First-principles data

In experiments on undoped InPO4 (orthorhombic, Cmcm), the band gap is 4.5 eV. At the DD-PBE0 level, Ge substituting for In in CrVO4-type InPO4 (Cmcm) (1 in 6) shows a theoretical maximum gap around the Fermi energy of 2.380 eV, a theoretical HOMO-LUMO energy gap ΔEHL of 2.329 eV, a total magnetization of the cell of 1 Bohr magnetons and a maximum local spin moment of 0.307 Bohr magnetons.
At the PBEsol+SOC level, a gallium substitutional on aluminum (Ga_{Al}) (site 1 of 3) in Pt₂NiAl₃ intermetallic (R3m) (1-in-12 replacement) shows a ΔE_sub of 0.45 eV.
According to r²SCAN, ordered Mg₀.₅Zn₀.₅Mn₂Se₃ (Amm2) (remark: doubtful: the cell and its end members may not have kept one structure) has an excess enthalpy over a mechanical mixture of P-62m MgMn₅Se₆ and P-62m MgZn₅Se₆ of 0.977 meV per atom.
At the MACE-MPA-0 (machine-learned potential) level, Hg₄Ag₅ intermetallic (I4/mmm) shows a formation energy of 0.05 eV per atom.
According to DFT-LDA, ordered Zr₀.₅Ti₀.₅SeTe (P2/m) has a bulk modulus of 37 GPa.
At the PBEsol+D3(BJ) level, Bi₂Sb₂Te₃(11-20) (R-3m) (4.4 Å slab) (remark: doubtful: it includes the strain energy of another functional's geometry) shows a γ_surf of 0.58 J/m².
At the WC level, L10 CoNi(110) (P4/mmm) (10.3 Å slab) shows a magnetic moment per atom of 1.22 Bohr magnetons per atom.
According to HISS, a (010)-oriented slab of CN (≈11-Å-thick layer) has a theoretical energy gap of 0.00 eV.
According to GGA-PBEsol, CaBe2Ge2-type ThCo₂P₂(100) (8.0 Å slab) has a density of states N(E) averaged over approximately EF ± 0.2 eV of 0.737 states/eV per atom and a maximum local spin moment of 0.000 Bohr magnetons.
At the r²SCAN level, P substituting for N in Hf2N2O (I4/mmm) (1 in 10) shows a lattice parameter a of 4.075 angstrom, a lattice parameter c of 10.82 angstrom, an average bond length at the dopant site (4 nearest neighbors) of 2.390 angstrom and a per-atom volume change ΔV/V0 of 4.845 %.
According to HSE, a (110) slab of Zr₂TaRh intermetallic (P4/mmm) (9.3 Å slab) (remark: doubtful: it includes the strain energy of another functional's geometry) has a γ_surf of 1.91 J/m².
At the HSE level, an arsenic substitutional on antimony (As_{Sb}) (4-fold site) in ruthenium zinc antimonide (Ru₉Zn₇Sb₈) (Fm-3m) (1-in-8 replacement) shows a density of states N(E) averaged over approximately EF ± 0.4 eV of 0.406 states/eV per atom.
At the r²SCAN level, the (100) surface of Mn3Fe4 (I4mm) (4.9 Å film) (remark: doubtful: it includes the strain energy of another functional's geometry) shows a γ_surf of 2.43 J/m².
According to r²SCAN, Mn substituting for Cu in stannite Cu2CdSnSe4 (I-42m) (10% Mn) has a lattice parameter a of 5.879 angstrom, a lattice parameter c of 11.55 angstrom, an average bond length at the dopant site (4 nearest neighbors) of 2.535 angstrom and a per-atom volume change ΔV/V0 of 1.617 %.
At the HSE03 level, L12 AuCu3 (Pm-3m) shows a density of states N(E) averaged over approximately EF ± 0.4 eV of 0.236 states/eV per atom.
According to optPBE-vdW, yttrium cobalt nickel germanide (Y₂CoNi₃Ge₄) (P-4m2) has a density of states N(E) averaged over approximately EF ± 0.4 eV of 0.561 states/eV per atom, a spin polarization near EF of -1.47 % and a maximum local spin moment of 0.731 Bohr magnetons.